First-principles data

| crystal | space group | theory | net magnetic moment μ [Bohr magnetons per atom] |
|---|---|---|---|
| CsNiInF$_{6}$ | Imma | PBE+U | 0.00 |
| Mn2OTe | R-3m | GGA-PBEsol | 0.00 |